{"compound": "DyPdZn", "space_group": "P-62m", "method": "DFT (r2SCAN)", "bulk modulus [GPa]": 98}
{"compound": "In₂Ga₄Al", "space_group": "Cmmm, orthorhombic", "method": "DFT (r2SCAN)", "unscreened plasma energy of free electrons [eV]": 9.55, "least unscreened plasma energy over polarisations [eV]": 8.57, "lowest plasmon [eV]": 12.84, "plasmonic quality −ε1/ε2 at 633 nm": 3.3, "sunlight absorbed by an opaque piece [%]": 8, "daylight through a 10 nm film [%]": 10}
{"compound": "Na₃AgNp₂Te₆", "space_group": "C2/m, monoclinic", "method": "r²SCAN+rVV10", "net magnetic moment [μB per atom]": 0.00}
{"compound": "BaSc4S6", "space_group": "Cmcm", "method": "DFT (r2SCAN)", "colour CIELAB (L*)": 46, "colour CIELAB (a*)": 2, "colour CIELAB (b*)": -17, "colour CIELAB (C*)": 17}
{"compound": "Ba₅Ga₂Ge", "space_group": "I4/mcm, tetragonal", "method": "DFT (r2SCAN)", "mean Bader charge (Ba) [e]": 1.01, "mean Bader charge (Ga) [e]": -1.40, "mean Bader charge (Ge) [e]": -2.21}
{"compound": "BaSrCu₂Sn₄", "space_group": "Amm2, orthorhombic", "method": "DFT (r2SCAN)", "resistivity times mean free path along worst axis [×10⁻¹⁶ Ω m²]": 50.9}
{"compound": "YFeGa₄", "space_group": "P2₁/m, monoclinic", "method": "DFT (r2SCAN)", "volume [Å³ per atom]": 17.2}
{"compound": "Ba₂Ru₄Ge₃As", "space_group": "Amm2, orthorhombic", "method": "DFT (r2SCAN)", "formation energy [eV per atom]": -0.59}
{"compound": "ZrPd₃", "space_group": "Pm3̄m, cubic", "method": "DFT (r2SCAN)", "interband ε2 (3 eV)": 18, "interband ε2 (5 eV)": 7.8}
{"compound": "Na5PuO4", "space_group": "C2/m", "method": "DFT (r2SCAN)", "distance to the next valence band of its spin [eV]": 0.23}
{"compound": "AgMoF₆", "space_group": "P1̄, triclinic", "method": "r²SCAN+U", "bulk over shear modulus": 2.92, "longitudinal sound speed [km/s]": 2.17, "transverse sound speed [km/s]": 1.05, "mean sound speed [km/s]": 1.18, "Debye temperature [K]": 141, "minimum lattice thermal conductivity [W/(m K)]": 0.38}
{"compound": "ScZrN₂", "space_group": "P4/mmm, tetragonal", "method": "DFT (r2SCAN)", "mean Bader charge (Sc) [e]": 1.80, "mean Bader charge (Zr) [e]": 2.09, "mean Bader charge (N) [e]": -1.94}
{"compound": "Sc₄Rh₇P₆", "space_group": "Im3̄m, cubic", "method": "DFT (r2SCAN)", "mean Bader charge (Sc) [e]": 1.67, "mean Bader charge (Rh) [e]": -0.45, "mean Bader charge (P) [e]": -0.59}
{"compound": "Zn4TeSe3", "space_group": "P-43m", "method": "r²SCAN+rVV10", "elastic constant (C11) [GPa]": 86.5, "elastic constant (C12) [GPa]": 51.4, "elastic constant (C44) [GPa]": 38.9}
{"compound": "CsPr₂Ag₃Te₅", "space_group": "Cmcm, orthorhombic", "method": "r²SCAN+rVV10", "remark": "4f levels left out", "energy above hull [meV/atom]": 0.0, "density [g/cm³]": 6.45, "formation energy with spin-orbit coupling [eV/atom]": -1.062}
{"compound": "YNiRh", "space_group": "Imma, orthorhombic", "method": "DFT (r2SCAN)", "field gradient Vzz (Y) [×10²¹ V/m²]": -0.48, "field gradient's asymmetry (Y)": 0.75, "field gradient Vzz (Ni) [×10²¹ V/m²]": -2.21, "field gradient's asymmetry (Ni)": 0.52, "quadrupole coupling size (Ni) [MHz]": 8.65, "highest NQR line (Ni) [MHz]": 4.51}
{"compound": "Mg₂CuAg", "space_group": "P4/mmm, tetragonal", "method": "DFT (r2SCAN)", "formation energy [eV per atom]": -0.12}
{"compound": "Ba₂GeTe₂S₂", "space_group": "P2₁/m, monoclinic", "method": "r²SCAN+rVV10", "field gradient Vzz (Ge) [×10²¹ V/m²]": 1.69, "field gradient's asymmetry (Ge)": 0.10, "quadrupole coupling size (Ge) [MHz]": 8.02, "highest NQR line (Ge) [MHz]": 1.34, "field gradient Vzz (S) [×10²¹ V/m²]": 13.2, "field gradient's asymmetry (S)": 0.05}
{"compound": "InUCl₄", "space_group": "C2/c, monoclinic", "method": "r²SCAN+U", "electron mass (at 10° from the normal to the ab plane) [m_e]": 3.3, "electron mass (along b) [m_e]": 4.5, "electron mass (at 10° from a) [m_e]": 5.9}
{"compound": "SrPtAl", "space_group": "Pnma, orthorhombic", "method": "DFT (r2SCAN)", "width of hyperbolic range [eV]": 0.00, "mean interband ε2 from 800 to 2500 nm": 35}
{"compound": "AgBi₂IrO₈", "space_group": "Cmmm, orthorhombic", "method": "DFT (r2SCAN)", "states at Fermi level with spin-orbit coupling [per eV per atom]": 0.16}
{"compound": "DyPtF₇", "space_group": "P2₁/c, monoclinic", "method": "DFT (r2SCAN)", "distance to the next valence band [eV]": 0.00}
{"compound": "Ba₂Au₃Zn₄Ge", "space_group": "P4̄m2, tetragonal", "method": "DFT (r2SCAN)", "bulk modulus [GPa]": 64}
{"compound": "Zr₃GaN", "space_group": "Cmcm, orthorhombic", "method": "DFT (r2SCAN)", "interband ε2 (0.5 eV)": 29, "interband ε2 (0.75 eV)": 24, "interband ε2 (1 eV)": 21, "interband ε2 (1.25 eV)": 17, "interband ε2 (1.5 eV)": 20, "interband ε2 (2 eV)": 18}
{"compound": "YTi2Sn", "space_group": "Cmcm", "method": "DFT (r2SCAN)", "electrons per atom (filled shells, Sn 5p)": 3.3, "band centre from the Fermi level (filled shells, Sn 5p) [eV]": -2.15}
{"compound": "Ti3Ga5", "space_group": "Cmcm", "method": "DFT (r2SCAN)", "interband ε2 (3 eV)": 13, "interband ε2 (5 eV)": 19}
{"compound": "PdAgAu", "space_group": "C2", "method": "DFT (r2SCAN)", "elastic constant (C11) [GPa]": 214, "elastic constant (C12) [GPa]": 116, "elastic constant (C13) [GPa]": 108, "elastic constant (C22) [GPa]": 213, "elastic constant (C23) [GPa]": 106, "elastic constant (C33) [GPa]": 228}
{"compound": "huntite-type LuAl₃(BO₃)₄", "method": "DFT (r2SCAN)", "theoretical band gap [eV]": 6.44}
{"compound": "HfTi₂AuC", "space_group": "P4/mmm, tetragonal", "method": "DFT (r2SCAN)", "permittivity at 633 nm (ε1)": 8.9, "permittivity at 633 nm (ε2)": 21}
{"compound": "BaCuPuO₅", "space_group": "C2/c, monoclinic", "method": "DFT (r2SCAN)", "net magnetic moment [μB per atom]": 0.12}
{"compound": "C2H2CaO4", "space_group": "P43212", "method": "r²SCAN+rVV10", "mean Bader basin volume (Ca) [Å³]": 11.9, "mean Bader basin volume (H) [Å³]": 5.7, "mean Bader basin volume (C) [Å³]": 6.1, "mean Bader basin volume (O) [Å³]": 16.9}
{"compound": "Ca₂MgCu₂", "space_group": "C2/c, monoclinic", "method": "DFT (r2SCAN)", "states at the Fermi level per eV per atom of its element (Ca 3d)": 0.53, "states at the Fermi level per eV per atom of its element (Cu 3d)": 0.063}